Calculated properties

Compound & Symmetry & Method & Result \\
\hline
SrTaAsO6 & P312 & r²SCAN & electron effective mass in the ab plane 0.51 m0; m_e*[001] 1.8 m0 \\
RbTlSnS3 & Cmcm & r²SCAN+rVV10 & electron effective mass along [100] 0.23 m0; m_e*[001] 2.3 m0; electron effective mass along b 2.6 m0 \\
KSnO(AsO4) & Pna21 & r²SCAN & m_e*[001] 0.38 m0; electron effective mass along b 0.42 m0; electron effective mass along [100] 0.43 m0 \\
CsCuCdCl6 & P312 & r²SCAN+rVV10 & electron effective mass in the ab plane 16 m0 \\
Ac3ScRh2O9 & P-3m1 & r²SCAN & electron effective mass in the ab plane 0.68 m0; m_e*[001] 0.67 m0 \\
Ac2FeIrO8 & P-1 & r²SCAN+U & m_e*[001] 1.0 m0; conduction-band effective mass at 19° from [110] 18 m0; conduction-band effective mass at 5° from [1−10] 39 m0 \\
PdInTaO6 & P42nm & r²SCAN & electron effective mass in the ab plane 0.59 m0; m_e*[001] 2.2 m0 \\
Cs2GaP3O10 & P21/c & r²SCAN & electron effective mass along a direction 19° from [001] 0.48 m0; electron effective mass along b 0.51 m0; electron mass in a direction 19° away from the perpendicular to the b–c plane 0.54 m0 \\